Computed values

compound  symmetry  case  theory  result
Mg2VO3  C2/m  -  DFT-PBEsol  calculated E_LUMO − E_HOMO 0.158 eV
Li2AgInCl6  R3  Sn substituting for In, 1 in 4  PBE0  calculated E_LUMO − E_HOMO 1.624 eV; total spin magnetic moment of the cell 1 μ_B; maximum site-projected spin moment 0.299 μ_B
monoclinic Al₃B₃P₄As₂  Cm, #8  Ni_{Al} (site 1 of 3), substitution level 1/6  r²SCAN+rVV10  calculated E_LUMO − E_HOMO 0.000 eV
pyrite-type palladium pernitride  -  -  MS0  calculated E_LUMO − E_HOMO 0.165 eV
tetragonal AgCuCdGeSe₄  I4̄, #82  Tl_{Cd}, substitution level 1/4  r²SCAN+rVV10+SOC  calculated E_LUMO − E_HOMO 0.000 eV
ZnTa2O6  P42/mnm  Re substituting for Ta, 1 in 8  DFT-HSE06  calculated E_LUMO − E_HOMO 1.341 eV; total spin magnetic moment of the cell 2 μ_B; maximum site-projected spin moment 1.125 μ_B
tetragonal In₄P₂AsSb  P4̄m2, #115  -  r²SCAN+SOC  calculated E_LUMO − E_HOMO 0.086 eV
chalcopyrite cadmium tin phosphide  I4̄2d, #122  Co_{Sn}, substitution level 1/8  DFT-PBEsol  calculated E_LUMO − E_HOMO 0.000 eV
ringwoodite (magnesium orthosilicate)  -  Mn_{Si}, substitution level 1/8  DFT-PBEsol  calculated E_LUMO − E_HOMO 0.000 eV
monoclinic rubidium indium arsenide (RbInAs)  C2/m, #12  Pb_{In}, substitution level 1/12  DFT (LDA)  calculated E_LUMO − E_HOMO 0.000 eV
orthorhombic Cu₂ZnSiS₂Te₂  Fmm2, #42  Bi_{Te}, substitution level 1/8  DFT-PBEsol  calculated E_LUMO − E_HOMO 0.000 eV
tetragonal titanium platinum oxide (TiPtO₄)  I4₁md, #109  P_{O} (next to 2 Pt and 1 Ti), substitution level 1/24  DFT-HSE06  calculated E_LUMO − E_HOMO 0.983 eV; total spin magnetic moment of the cell 1 μ_B; maximum site-projected spin moment 0.387 μ_B
orthorhombic Cu₂GeSeTe₂  Cmc2₁, #36  Va_{Te}⁰, periodic cell with 36 atoms  DFT-r2SCAN  calculated E_LUMO − E_HOMO 0.075 eV
LiAg2SbS4  I-4  neutral Ag-on-Sb antisite, 32-atom cell  DFT-PBEsol  calculated E_LUMO − E_HOMO 0.000 eV
In2GaPAs2  Pm  neutral P vacancy (next to 3 Ga and 1 In), 24-atom cell  DFT (LDA)  calculated E_LUMO − E_HOMO 0.000 eV
orthorhombic Ag₂HgSnS₂Se₂  Fmm2, #42  As_{S}, doped with 25% arsenic  DFT-HSE06  calculated E_LUMO − E_HOMO 0.000 eV